Within HSE06, Zn3WO6 [R-3] is found to have an electronic dielectric constant of 4.58, a wavenumber of the lowest optical phonon at the Γ point of -78 cm-1 and a top of the phonon spectrum at Γ with the LO–TO correction applied of 875 cm-1.
Within r²SCAN+rVV10, KIrAs [P4/nmm] is found to have a magnetic moment of 0.00 Bohr magnetons per atom.
Within r²SCAN+rVV10, Rb2(IO3)(NO3) [Cm] is found to have a mass density of 3.99 g/cc and a decomposition energy ΔE_d (compound minus competing phases) of 24 meV per atom.
HgGa4As4Se [R3m] was studied in r²SCAN+rVV10, where its magnetic moment equals 0.00 Bohr magnetons per atom.
In2MoS2 [P-3m1] was studied in r²SCAN+rVV10, from the Fermi surface, where its average unscreened plasma frequency equals 5.13 eV.
Mo2Se3S [P-6m2] was studied in HSE06, where its computed band-gap energy equals 1.71 eV.
Within r²SCAN, Ti3B4 [Immm] is found to have a bulk resistivity at room temperature of 13.0 μΩ cm.
Within Boltzmann equation in PET-MAD, on a structure that the potential relaxed and DFT didn't, SrBeF4 [Pna2_1] (temperature: 300) is found to have an off-diagonal share of the lattice thermal conductivity at 300 K in an MLIP-based BTE calculation of 48 %, a 4-phonon scattering normalised by total scattering for heat-transporting modes at 300 K (phonon Boltzmann equation, MLFF) of 10 % and a phonon mean free path at 50% cumulative lattice thermal conductivity at 300 K (BTE, machine-learning potential) of 3.7 nm.
KI2Cl [P2/m] was studied in r²SCAN+rVV10, where its formation energy equals -1.08 eV per atom.
Within r²SCAN, CaB2C4 [Amm2] is found to have an electron band mass of 0.08 m₀.
RbIBr2 [P2_1/m] was studied in r²SCAN, of the electrons alone, at long wavelengths, where its optical refractive index equals 1.981 and its birefringence equals 0.821.
Th3RuAl3Si2 [P-62m] was studied in r²SCAN, where its volume equals 21.1 Å^3/atom.
Ho3SbO3 [C2/m] was studied in r²SCAN, where its formation energy equals -3.17 eV per atom.
AuICl4 [C2/m] was studied in rev-vdW-DF2, where its magnetic moment equals 0.00 Bohr magnetons per atom.
Within r²SCAN, CaNbO3(OH) [P2_1] is found to have a volume of 11.5 Å^3/atom.
V-phase Sc2AlSi2 was studied in PBEsol, at 300 K with vibrations, where its atomic volume at 300 K with phonon contributions (PBEsol) equals 17.19 Å^3/atom.
ZrCuSn [P6_3mc] was studied in r²SCAN, where its mass density equals 8.06 g/cc, its cohesive energy equals 4.69 eV per atom and its DOS at the Fermi level equals 0.394 per eV per atom.
Within r²SCAN+rVV10, YTeSe [Cmcm] is found to have a minimum plasma energy over polarizations of 0.30 eV, a solar absorptance of a flat surface of 61 %, a Q_LSP (−ε′/ε″) at 633 nm of 0.00, a reflectance (633 nm) of 39 %, a luminous transmittance in daylight (10 nm film) of 81 % and an absolute reflectance anisotropy between polarizations at 633 nm of 38 points.
Cs2HgTiF6 [Fm-3m] was studied in r²SCAN+rVV10, where its mass density equals 4.89 g/cc, its decomposition energy ΔE_d (compound minus competing phases) equals 106 meV per atom and its cohesive energy equals 4.39 eV per atom.
Ba5In5Bi [P-6m2] was studied in PBE, where its magnetic moment equals 0.00 Bohr magnetons per atom.
Within r²SCAN+rVV10, Rb4Bi2O5 [P2_1/m] is found to have a magnetic moment of 0.00 Bohr magnetons per atom.
Within r²SCAN, LiBeGe2P [P3m1] is found to have a volume of 16.3 Å^3/atom.
BaIn2 [P6/mmm] was studied in r²SCAN, where its mass density equals 5.60 g/cc, its decomposition energy ΔE_d (compound minus competing phases) equals 58 meV per atom, its cohesive energy equals 2.88 eV per atom and its DOS at the Fermi level equals 0.55 per eV per atom.
Within r²SCAN, ScNb3Ru4 [R-3m] is found to have a magnetic moment of 0.06 Bohr magnetons per atom.
Hg3ZrSe2Cl6 [P2_1/c] was studied in r²SCAN+rVV10 with independent particles and HSE06's gap, where absorption reaches 1 per μm (remark: by direct transitions alone, 0.24 eV above the indirect gap), where its photon energy at α = 1 × 10⁴ cm⁻¹ equals 4.06 eV.
Within r²SCAN, InPo [Fm-3m] is found to have a volume of 32.8 Å^3/atom.
Within r²SCAN, SrAgSi [P6_3/mmc] is found to have a mass density of 4.91 g/cc, a decomposition energy ΔE_d (compound minus competing phases) of 96 meV per atom and a DOS at the Fermi level of 0.87 per eV per atom.
Within r²SCAN+U+rVV10, V2OBr4 [C2/m] is found to have a formation energy of -1.40 eV per atom.
Within HSE06, Na3GaP2 [Ibam] is found to have a computed band-gap energy of 1.84 eV.
Hf4B2N3 [P-3m1] was studied in r²SCAN, where its magnetic moment equals 0.00 Bohr magnetons per atom.
In3AlO6 [R3] was studied in r²SCAN, where its mass density equals 6.73 g/cc, its decomposition energy ΔE_d (compound minus competing phases) equals 61 meV per atom and its cohesive energy equals 4.94 eV per atom.
Mn4Se3S [Pmm2] was studied in HSE06, where its computed band-gap energy equals 2.06 eV.